Ti3Rh6Fe2Ni (C2/m) by PBEsol -> average nearest-neighbor distance at the 12-coordinate Ni site 2.646 Å
Ni2Cu3Au3 (P2/m, no. 10) by r2SCAN -> average nearest-neighbor distance at the 12-coordinate Ni site 2.634 Å
Co3Ni2Cu (C2/m, no. 12) by r2SCAN -> average nearest-neighbor distance at the 12-coordinate Ni site 2.488 Å
Ni3Ag6In2 (C2/m, no. 12) by r2SCAN -> average nearest-neighbor distance at the 12-coordinate Ni site 2.819 Å
MnNi10 (C2/m) by PBEsol -> average nearest-neighbor distance at the 12-coordinate Ni site 2.460 Å
Pd6Ni (C2/m, no. 12) by r2SCAN -> average nearest-neighbor distance at the 12-coordinate Ni site 2.717 Å
Fe4PtNi3 (C2/m) by PBEsol -> average nearest-neighbor distance at the 12-coordinate Ni site 2.521 Å
Ni2In (C2/m, no. 12) by PBEsol -> average nearest-neighbor distance at the 12-coordinate Ni site 2.669 Å
Ni2Cu (P2/m, no. 10) by PBEsol -> average nearest-neighbor distance at the 12-coordinate Ni site 2.468 Å
NiAg4Cu3 (C2/m, no. 12) by r2SCAN -> average nearest-neighbor distance at the 12-coordinate Ni site 2.727 Å
Zr4NiPt3Ge4 (Pm, no. 6) by r2SCAN -> average nearest-neighbor distance at the 12-coordinate Ni site 2.832 Å
CoRuNi16 (C2/m, no. 12) by PBEsol -> average nearest-neighbor distance at the 12-coordinate Ni site 2.466 Å